Simulation summary

aluminum nitride, complex of a Zr-on-Al substitution and a Sc-on-Al substitution, most stable configuration of each charge state by r2SCAN (remark: its two charges lie on unlike sites or axes; not checked against measurements) -> (1-/0) charge transition level above the VBM 4.19 eV, pressure coefficient of ε(0/-1) − EV 1 meV/GPa, ∂(E_CBM − ε(0/-1))/∂P 41 meV/GPa
α-alumina [R-3c], W-on-Al substitution, overall spin moment 2 μB when the defect charge is -1, 1 μB when it is -2 by HISS (remark: one charge is never the lowest (negative U); a lower state was found; this method missed its lab check) -> (2-/1-) charge transition level above the VBM 9.01 eV, (2-/1-) charge transition level below the CBM 0.44 eV
zircon (ZrSiO4), Ge-on-Zr substitution by r²SCAN with HSE06 band edges (remark: the host's gap may be too narrow) -> (2-/0) charge transition level above the VBM 3.87 eV, (2-/0) charge transition level below the CBM 2.58 eV
Cl_Se in free-standing monolayer 2H-WSe2 under 2% biaxial compressive strain by rev-vdW-DF2 (remark: such values missed their lab check) -> (0/1+) charge transition level above the VBM 1.04 eV, (0/1+) charge transition level below the CBM 0.51 eV, vacuum-referenced (+1/0) charge transition level -4.20 eV, (1-/0) charge transition level above the VBM 1.47 eV, (1-/0) charge transition level below the CBM 0.08 eV, vacuum-referenced (0/-1) charge transition level -3.77 eV
ordered In0.5Al0.5P [P-4m2], Re-on-In substitution by r²SCAN with HSE06 band edges (remark: spin-orbit coupling matters here, and is left out; less sure for a partly filled d or f shell; a charge may not be stable) -> (1+/2+) charge transition level above the VBM 0.27 eV, (1+/2+) charge transition level below the CBM 2.00 eV
gallium nitride, complex of a native N interstitial and a Ge-on-Ga substitution, overall spin moment 1 μB when the defect charge is +1, 0 μB when it is 0 by r2SCAN (remark: this method missed its lab check) -> (0/1+) charge transition level above the VBM 1.29 eV, (0/1+) charge transition level below the CBM 1.08 eV
InGaZnO4 [P2/m], F on O's site next to Li on Zn's site, with its cations ordered, on the O site with 3 In + 1 Zn neighbours at a mean 2.12 Å, net spin 2 μB at charge +2 and 1 μB at charge +1 by DD-r²SCAN -> (1+/2+) charge transition level above the VBM 0.55 eV, (1+/2+) charge transition level below the CBM 3.54 eV
3C-SiC [F-43m], Sc on Si's site, net spin 0 μB at charge +1 and 1 μB at charge 0 by r2SCAN (remark: the spin is unsure; may be a broken-symmetry spin state; one charge would lose its carrier to a band; this method missed its lab check) -> (0/1+) charge transition level above the VBM -0.17 eV, (0/1+) charge transition level below the CBM 1.89 eV